Simulation summary

Calculations on a (0001) surface slab of Ag3Au (about 10 Å thick, with Mg for the outermost Ag) with LDA yield a vacuum work function of 3.99 eV. With PW91, we obtain for InTe(001) (Fm-3m) (15.7 Å film) a vacuum work function of 4.44 eV. Calculations on Pb3GeSn2(11-20) (P3m1) (9.5 Å film) with WC yield a vacuum work function of 3.99 eV. Calculations on Sn5Li2(100) (P4/mbm) (5.1 Å film) with GGA-PBEsol yield a vacuum work function of 3.87 eV.